Relaxed structures from a DFT study of Cu on Ga's site at the Ga core of the 30° Shockley partial in GaSb (F-43m)

They can include metastable forms and reference structures, such as a clean host or a free molecule. Learned potentials proposed many of the starting structures, and made any amorphous part.

The defect in the dipole's cell (CuGa287Sb288), relaxed in r2SCAN:
576
Lattice="23.1983 -21.2788 1.0439 21.9976 21.2788 -0.9209 0 0 17.3492" pbc="T T T"
Sb 13.516 10.186 -0.387
Ga 16.041 11.073 -0.25
Ga 31.076 11.061 -0.306
Sb 18.605 6.639 -0.194
Sb 26.132 6.624 -0.155
Ga 21.113 7.517 -0.158
Ga 28.623 7.511 -0.216
Sb 21.082 10.17 -0.177
Sb 28.591 10.16 -0.224
Ga 23.587 11.051 -0.17
Sb 16.049 13.732 -0.229
Ga 26.085 14.589 -0.167
Sb 23.713 3.083 -0.066
Ga 18.674 3.987 -0.12
Ga 26.203 3.971 -0.095
Sb 23.586 13.706 -0.138
Ga 18.569 14.609 -0.15
Sb 26.115 17.244 -0.092
Sb 18.622 17.268 -0.066
Ga 21.147 18.143 -0.036
Sb 21.355 -0.448 0.085
Ga 23.849 0.432 0.074
Ga 16.462 0.452 0.063
Sb 14.018 -0.48 0.151
Ga 14.037 -3.142 0.303
Ga 29.081 -3.113 0.274
Sb 34.344 -3.849 0.423
Ga 11.608 -6.823 0.498
Ga 34.197 -6.512 0.525
Sb 11.627 -4.21 0.506
Sb 9.079 -7.584 0.642
Ga 6.602 -3.13 0.768
Cu 36.759 -3.127 0.875
Sb 6.643 -0.453 0.929
Ga 4.204 0.478 1.039
Sb 37.096 -0.609 1.23
Sb 44.565 -0.465 1.18
Ga 42.077 0.429 1.24
Sb 4.563 3.118 1.298
Ga 7.119 3.988 1.37
Sb 7.18 6.649 1.476
Ga 37.382 4.109 1.565
Sb 37.371 6.736 1.634
Ga 34.937 0.712 1.714
Ga 9.717 7.503 1.691
Sb 12.361 3.047 1.831
Sb 34.876 3.309 1.789
Ga 32.369 7.554 1.813
Sb 32.348 10.196 1.836
Ga 12.256 11.119 1.75
Sb 14.812 6.638 1.864
Sb 29.889 6.644 1.947
Sb 17.307 10.18 1.931
Sb 10.364 -0.671 2.001
Ga 14.867 3.98 1.951
Ga 29.938 3.993 1.992
Sb 22.374 6.626 2.02
Ga 17.329 7.523 1.958
Ga 24.873 7.508 2.011
Sb 24.84 10.16 1.994
Ga 27.337 11.04 1.953
Ga 19.821 11.06 1.988
Sb 19.83 13.717 2.017
Sb 27.329 13.69 1.981
Ga 22.34 14.596 2.041
Sb 19.945 3.091 2.073
Sb 27.466 3.082 2.079
Ga 22.446 3.974 2.086
Sb 22.391 17.253 2.121
Ga 24.898 18.148 2.104
Sb 25.161 -0.454 2.235
Sb 32.65 -0.453 2.232
Ga 20.103 0.444 2.249
Ga 27.662 0.43 2.2
Ga 22.763 -17.269 2.338
Sb 17.614 -0.448 2.292
Ga 12.733 0.44 2.263
Sb 20.26 -18.177 2.365
Sb 22.833 -14.612 2.422
Ga 25.345 -13.726 2.436
Ga 22.838 -6.636 2.441
Sb 22.778 -3.983 2.376
Ga 17.756 -3.1 2.397
Ga 25.283 -3.108 2.383
Ga 17.871 -13.686 2.478
Sb 25.372 -11.066 2.471
Sb 17.862 -11.041 2.512
Ga 20.361 -10.165 2.468
Ga 27.888 -10.187 2.519
Sb 20.335 -7.514 2.454
Sb 27.886 -7.525 2.496
Ga 15.316 -6.657 2.533
Sb 15.274 -4.004 2.481
Sb 30.37 -3.977 2.486
Ga 32.919 -3.133 2.492
Ga 30.406 -6.643 2.57
Ga 10.334 -3.26 2.611
Sb 32.945 -11.097 2.684
Ga 12.851 -10.213 2.655
Sb 12.835 -7.573 2.69
Sb 35.485 -7.485 2.719
Ga 7.822 -6.712 2.824
Sb 7.839 -4.07 2.882
Sb 37.993 -3.953 2.933
Ga 38.015 -6.599 2.984
Ga 8.104 0.453 2.988
Ga 40.524 -3.164 3.165
Sb 3.039 -0.462 3.212
Ga 0.563 0.45 3.271
Sb 40.773 -0.476 3.377
Ga 38.309 0.511 3.359
Sb 8.431 3.067 3.525
Sb 38.537 3.153 3.713
Ga 36.127 7.565 3.835
Ga 10.998 3.886 3.922
Sb 10.996 6.575 3.893
Sb 13.517 10.184 3.946
Ga 33.588 4.106 3.985
Sb 33.618 6.734 3.985
Ga 13.516 7.506 4.005
Ga 31.091 11.059 4.02
Sb 18.599 6.63 4.143
Ga 28.63 7.521 4.12
Sb 28.598 10.17 4.111
Ga 16.041 11.064 4.092
Sb 16.057 13.725 4.107
Sb 16.153 3.091 4.163
Sb 31.167 3.119 4.183
Ga 18.668 3.975 4.22
Ga 26.205 3.973 4.239
Sb 26.139 6.626 4.177
Ga 21.109 7.512 4.179
Sb 21.084 10.167 4.157
Ga 23.59 11.05 4.166
Sb 23.6 13.707 4.195
Ga 18.576 14.6 4.191
Ga 26.102 14.595 4.167
Sb 26.153 17.254 4.24
Sb 23.717 3.085 4.265
Sb 18.632 17.261 4.269
Ga 21.147 18.147 4.304
Sb 21.401 -0.452 4.403
Sb 28.883 -0.466 4.418
Ga 16.296 0.448 4.43
Ga 23.887 0.435 4.384
Ga 31.353 0.476 4.359
Sb 23.996 -18.166 4.499
Ga 26.517 -17.264 4.518
Ga 21.513 -3.103 4.533
Sb 13.794 -0.474 4.543
Ga 19.044 -17.256 4.552
Sb 19.088 -14.6 4.633
Sb 26.594 -14.608 4.609
Ga 21.59 -13.716 4.599
Sb 21.604 -11.059 4.634
Ga 24.111 -10.18 4.635
Sb 24.095 -7.523 4.62
Ga 26.608 -6.651 4.649
Ga 19.078 -6.642 4.625
Sb 19.02 -3.99 4.563
Sb 26.552 -3.992 4.578
Ga 14.01 -3.123 4.643
Ga 29.069 -3.123 4.62
Ga 29.118 -13.728 4.677
Sb 29.156 -11.065 4.702
Ga 16.608 -10.178 4.695
Sb 16.583 -7.53 4.687
Sb 14.118 -11.082 4.789
Ga 31.683 -10.186 4.825
Sb 31.699 -7.51 4.771
Ga 11.546 -6.647 4.843
Sb 34.247 -3.906 4.773
Ga 34.227 -6.591 4.864
Sb 11.522 -3.977 4.857
Sb 9.072 -7.573 4.974
Ga 6.664 -3.144 5.098
Ga 36.839 -3.167 5.175
Sb 6.91 -0.478 5.205
Ga 4.407 0.45 5.328
Sb 44.471 -0.459 5.525
Sb 37.106 -0.479 5.558
Ga 41.981 0.448 5.582
Sb 4.592 3.107 5.624
Ga 7.135 3.98 5.688
Sb 7.191 6.643 5.801
Ga 37.374 4.09 5.926
Sb 37.364 6.722 5.994
Ga 9.724 7.498 6.022
Ga 34.86 0.692 6.099
Ga 12.261 11.094 6.092
Sb 12.323 3.026 6.187
Sb 34.866 3.291 6.152
Sb 14.8 6.62 6.206
Ga 32.357 7.566 6.178
Sb 32.343 10.205 6.177
Ga 14.849 3.954 6.296
Sb 29.878 6.65 6.289
Ga 17.323 7.504 6.297
Ga 24.877 7.504 6.345
Sb 17.31 10.162 6.266
Sb 24.841 10.155 6.329
Ga 19.825 11.047 6.323
Ga 27.337 11.034 6.291
Sb 19.842 13.705 6.349
Sb 27.325 13.683 6.324
Sb 19.952 3.09 6.406
Sb 27.448 3.084 6.421
Ga 22.45 3.972 6.422
Ga 29.916 4.002 6.354
Sb 22.378 6.624 6.353
Ga 22.351 14.594 6.371
Sb 22.408 17.252 6.446
Ga 24.913 18.155 6.426
Ga 20.129 0.442 6.544
Sb 17.648 -0.453 6.562
Sb 25.114 -0.461 6.583
Sb 32.59 -0.471 6.587
Ga 27.598 0.431 6.56
Sb 20.243 -18.169 6.709
Ga 22.754 -17.267 6.678
Sb 22.768 -3.989 6.718
Ga 17.757 -3.105 6.719
Ga 25.271 -3.114 6.725
Sb 22.825 -14.611 6.761
Ga 17.866 -13.696 6.822
Ga 25.337 -13.721 6.776
Sb 25.368 -11.064 6.808
Ga 20.356 -10.172 6.81
Sb 20.328 -7.52 6.798
Sb 27.883 -7.528 6.835
Ga 22.831 -6.643 6.783
Sb 15.276 -4.009 6.799
Sb 30.366 -3.987 6.831
Ga 12.571 0.423 6.764
Sb 17.856 -11.049 6.857
Ga 27.886 -10.188 6.86
Ga 15.321 -6.661 6.857
Ga 30.406 -6.654 6.916
Ga 32.907 -3.132 6.897
Sb 32.945 -11.102 7.022
Ga 12.849 -10.219 6.958
Sb 12.838 -7.58 6.954
Sb 35.476 -7.508 7.083
Ga 10.306 -3.257 7.136
Ga 7.818 -6.724 7.167
Ga 38.008 -6.651 7.317
Sb 7.818 -4.085 7.254
Sb 38.039 -3.982 7.419
Ga 40.584 -3.131 7.496
Sb 3.086 -0.452 7.465
Ga 0.603 0.453 7.537
Ga 7.937 0.48 7.491
Sb 10.29 -0.665 7.749
Sb 40.725 -0.456 7.751
Ga 38.231 0.484 7.873
Sb 8.393 3.09 7.881
Sb 38.514 3.139 8.081
Sb 10.986 6.58 8.235
Ga 36.109 7.583 8.187
Ga 10.978 3.896 8.271
Sb 33.613 6.709 8.329
Ga 13.512 7.501 8.345
Sb 13.518 10.176 8.289
Ga 33.599 4.069 8.378
Ga 16.046 11.051 8.42
Ga 31.075 11.061 8.358
Sb 16.069 13.714 8.442
Sb 16.173 3.087 8.499
Sb 31.157 3.12 8.523
Sb 18.609 6.631 8.479
Sb 26.13 6.622 8.518
Ga 21.117 7.511 8.515
Ga 28.62 7.512 8.468
Sb 21.088 10.164 8.495
Sb 28.59 10.16 8.451
Ga 23.592 11.046 8.502
Sb 23.593 13.702 8.533
Ga 18.592 14.592 8.519
Ga 26.091 14.588 8.504
Sb 23.708 3.082 8.607
Ga 18.678 3.98 8.554
Ga 26.197 3.97 8.588
Sb 26.121 17.243 8.579
Sb 18.655 17.252 8.602
Ga 21.175 18.148 8.632
Sb 28.85 -0.467 8.743
Ga 23.843 0.43 8.736
Ga 16.466 0.451 8.737
Ga 31.306 0.477 8.711
Sb 24.005 -18.165 8.825
Ga 26.527 -17.267 8.842
Sb 14.021 -0.481 8.826
Sb 21.35 -0.451 8.752
Ga 19.025 -17.266 8.901
Sb 26.598 -14.611 8.936
Ga 21.583 -13.723 8.94
Sb 19.003 -3.985 8.902
Sb 26.548 -3.997 8.914
Ga 21.498 -3.103 8.872
Sb 19.079 -14.609 8.979
Ga 29.126 -13.74 9.008
Sb 21.602 -11.067 8.973
Sb 29.157 -11.074 9.039
Ga 16.596 -10.177 9.035
Ga 24.109 -10.185 8.975
Sb 16.567 -7.527 9.028
Sb 24.094 -7.529 8.957
Ga 26.605 -6.654 8.988
Ga 19.063 -6.639 8.964
Ga 14.037 -3.143 8.978
Ga 29.061 -3.12 8.965
Sb 14.095 -11.051 9.131
Sb 31.693 -7.516 9.118
Ga 31.683 -10.193 9.166
Ga 11.608 -6.824 9.171
Ga 34.219 -6.595 9.223
Sb 11.627 -4.211 9.18
Sb 34.234 -3.909 9.154
Sb 9.079 -7.584 9.309
Ga 6.607 -3.131 9.439
Ga 36.787 -3.054 9.592
Sb 6.645 -0.453 9.596
Ga 4.206 0.478 9.703
Sb 44.568 -0.459 9.829
Ga 42.085 0.443 9.889
Sb 36.918 -0.397 10.04
Sb 4.565 3.118 9.97
Ga 7.12 3.986 10.044
Sb 7.18 6.647 10.151
Ga 37.317 4.063 10.292
Sb 37.356 6.701 10.329
Ga 9.717 7.497 10.368
Ga 12.261 11.091 10.434
Sb 12.361 3.045 10.506
Sb 34.835 3.22 10.523
Sb 14.813 6.634 10.54
Ga 32.347 7.587 10.5
Sb 32.337 10.22 10.509
Ga 14.869 3.976 10.626
Sb 29.881 6.642 10.629
Ga 17.333 7.513 10.63
Sb 17.314 10.168 10.602
Ga 27.337 11.041 10.629
Sb 10.363 -0.672 10.675
Sb 19.947 3.09 10.75
Ga 29.934 3.988 10.719
Sb 22.375 6.624 10.696
Ga 24.875 7.506 10.688
Sb 24.841 10.158 10.67
Ga 19.828 11.051 10.659
Sb 19.842 13.707 10.691
Sb 27.329 13.691 10.657
Ga 22.35 14.593 10.711
Sb 27.456 3.085 10.762
Ga 22.447 3.972 10.765
Sb 22.404 17.251 10.792
Ga 24.907 18.148 10.774
Sb 25.115 -0.461 10.913
Sb 32.515 -0.457 10.881
Ga 12.734 0.439 10.937
Ga 20.11 0.443 10.926
Ga 27.595 0.432 10.899
Sb 20.259 -18.171 11.042
Ga 22.764 -17.269 11.01
Sb 22.766 -3.99 11.05
Sb 17.619 -0.447 10.967
Sb 22.832 -14.614 11.096
Ga 25.344 -13.729 11.111
Sb 25.368 -11.071 11.145
Ga 20.353 -10.175 11.144
Sb 20.327 -7.523 11.129
Ga 22.829 -6.644 11.116
Ga 17.756 -3.1 11.071
Ga 25.268 -3.114 11.061
Ga 17.852 -13.703 11.163
Sb 17.853 -11.054 11.19
Ga 27.884 -10.193 11.196
Sb 27.876 -7.534 11.173
Ga 15.315 -6.655 11.208
Sb 15.274 -4.003 11.156
Sb 30.35 -3.993 11.173
Ga 12.847 -10.208 11.335
Ga 30.395 -6.654 11.262
Ga 10.334 -3.26 11.285
Ga 32.866 -3.086 11.253
Ga 34.812 0.698 11.348
Sb 32.944 -11.103 11.365
Sb 12.834 -7.569 11.365
Sb 35.481 -7.511 11.429
Ga 7.822 -6.712 11.495
Ga 38.019 -6.664 11.647
Sb 7.839 -4.069 11.555
Sb 38.065 -4.003 11.729
Ga 8.1 0.452 11.662
Ga 40.613 -3.143 11.828
Sb 3.044 -0.461 11.875
Ga 0.57 0.452 11.931
Sb 40.88 -0.48 12.049
Ga 38.414 0.39 12.141
Sb 8.429 3.066 12.2
Sb 38.543 3.083 12.391
Ga 36.111 7.572 12.515
Ga 10.997 3.883 12.597
Sb 10.995 6.572 12.57
Sb 13.518 10.176 12.632
Ga 33.625 4.172 12.68
Sb 33.593 6.78 12.662
Ga 13.516 7.501 12.682
Ga 31.085 11.072 12.699
Sb 16.154 3.092 12.84
Sb 18.6 6.631 12.82
Ga 28.628 7.524 12.801
Sb 21.084 10.168 12.835
Sb 28.595 10.174 12.789
Ga 16.044 11.054 12.756
Ga 23.59 11.051 12.841
Sb 16.063 13.712 12.785
Ga 26.101 14.596 12.843
Sb 23.715 3.086 12.947
Sb 31.213 3.085 12.856
Ga 18.669 3.976 12.896
Ga 26.204 3.972 12.925
Sb 26.138 6.626 12.857
Ga 21.11 7.512 12.856
Sb 23.598 13.709 12.873
Ga 18.582 14.591 12.859
Sb 26.15 17.255 12.918
Sb 18.642 17.247 12.955
Ga 21.155 18.141 12.973
Sb 21.398 -0.451 13.089
Sb 28.816 -0.465 13.1
Ga 16.3 0.448 13.105
Ga 23.883 0.436 13.08
Ga 31.287 0.404 13.058
Sb 23.998 -18.164 13.17
Ga 19.024 -17.27 13.232
Ga 26.519 -17.264 13.191
Sb 19.02 -3.989 13.238
Sb 26.539 -4.001 13.25
Ga 21.512 -3.103 13.211
Sb 13.796 -0.472 13.219
Sb 19.086 -14.612 13.309
Sb 26.596 -14.608 13.282
Ga 21.586 -13.723 13.274
Sb 21.6 -11.066 13.309
Ga 24.106 -10.185 13.31
Sb 24.087 -7.53 13.294
Ga 26.598 -6.657 13.325
Ga 19.079 -6.641 13.3
Ga 14.01 -3.12 13.318
Ga 29.045 -3.115 13.304
Ga 29.12 -13.727 13.353
Sb 29.158 -11.064 13.378
Ga 16.608 -10.174 13.37
Sb 16.584 -7.527 13.361
Sb 14.12 -11.076 13.464
Ga 31.685 -10.181 13.505
Sb 31.704 -7.506 13.453
Ga 11.545 -6.641 13.519
Sb 11.522 -3.973 13.533
Sb 34.257 -3.88 13.477
Ga 34.229 -6.567 13.563
Sb 9.069 -7.563 13.651
Ga 6.662 -3.146 13.775
Ga 36.863 -3.142 13.943
Sb 6.903 -0.479 13.881
Ga 34.917 0.674 13.878
Ga 4.398 0.449 14.005
Sb 44.52 -0.467 14.2
Sb 37.209 -0.491 14.326
Ga 42.05 0.441 14.274
Sb 4.589 3.107 14.299
Ga 7.133 3.979 14.363
Sb 7.19 6.643 14.476
Ga 37.355 4.075 14.572
Sb 37.37 6.71 14.653
Ga 9.723 7.501 14.697
Sb 34.892 3.191 14.751
Ga 12.257 11.113 14.767
Sb 12.322 3.027 14.863
Sb 14.799 6.62 14.884
Ga 32.346 7.595 14.85
Sb 17.305 10.171 14.943
Sb 32.338 10.227 14.858
Ga 14.848 3.956 14.972
Ga 29.942 3.987 14.995
Sb 22.376 6.627 15.032
Sb 29.882 6.643 14.961
Ga 17.321 7.512 14.971
Ga 24.876 7.507 15.022
Sb 24.838 10.159 15.008
Ga 27.335 11.038 14.968
Ga 19.82 11.054 14.999
Sb 19.833 13.711 15.033
Sb 27.322 13.686 15.002
Ga 22.343 14.595 15.048
Sb 32.771 -0.417 15.136
Sb 19.951 3.093 15.085
Sb 27.464 3.085 15.099
Ga 22.449 3.974 15.101
Sb 22.399 17.253 15.128
Ga 24.905 18.154 15.105
Sb 17.648 -0.451 15.241
Ga 20.129 0.445 15.228
Sb 25.122 -0.457 15.28
Ga 27.608 0.432 15.265
Sb 20.255 -18.169 15.38
Ga 22.758 -17.266 15.351
Sb 22.831 -14.609 15.435
Ga 25.34 -13.718 15.449
Sb 22.771 -3.987 15.394
Ga 17.759 -3.103 15.396
Ga 25.273 -3.111 15.402
Ga 12.569 0.423 15.438
Ga 17.863 -13.696 15.491
Sb 25.37 -11.061 15.482
Sb 17.859 -11.048 15.529
Ga 20.358 -10.17 15.484
Ga 27.887 -10.182 15.534
Sb 20.33 -7.518 15.473
Sb 27.887 -7.522 15.506
Ga 15.322 -6.657 15.532
Ga 22.833 -6.641 15.458
Sb 15.278 -4.005 15.475
Sb 30.38 -3.966 15.486
Ga 12.849 -10.209 15.628
Sb 12.838 -7.572 15.628
Ga 30.405 -6.632 15.59
Ga 32.91 -3.072 15.605
Sb 32.946 -11.1 15.699
Sb 35.484 -7.493 15.769
Ga 7.816 -6.723 15.848
Ga 10.304 -3.256 15.812
Sb 7.816 -4.084 15.933
Ga 38.02 -6.609 15.973
Sb 37.986 -3.982 16.183
Ga 40.526 -3.166 16.156
Sb 3.087 -0.453 16.151
Ga 0.605 0.449 16.233
Ga 7.931 0.479 16.168
Sb 10.287 -0.664 16.424
Sb 40.811 -0.487 16.42
Ga 38.362 0.488 16.533
Sb 8.391 3.09 16.556
Sb 38.545 3.147 16.717
Ga 36.118 7.593 16.834
Ga 10.976 3.898 16.946
Ga 33.632 4.063 16.93
Sb 10.985 6.583 16.91
Sb 33.63 6.706 16.971
Ga 13.509 7.511 17.02
Sb 16.171 3.089 17.175
Sb 31.194 3.116 17.174
Ga 31.469 0.473 17.296
Sb 28.963 -0.454 17.407
Sb 24.004 -18.166 17.503
Ga 26.525 -17.268 17.519
Ga 21.503 -3.1 17.548
Ga 19.041 -17.253 17.571
Sb 19.093 -14.598 17.646
Sb 26.598 -14.612 17.611
Ga 21.593 -13.714 17.613
Sb 21.61 -11.058 17.646
Ga 24.116 -10.176 17.649
Sb 24.103 -7.52 17.631
Ga 19.067 -6.635 17.639
Sb 19.008 -3.982 17.577
Sb 26.563 -3.984 17.585
Ga 29.123 -13.739 17.683
Sb 29.156 -11.074 17.711
Ga 16.6 -10.172 17.705
Sb 16.571 -7.522 17.701
Ga 26.615 -6.643 17.659
Sb 14.099 -11.043 17.797
Ga 31.678 -10.183 17.837
Sb 31.699 -7.511 17.78
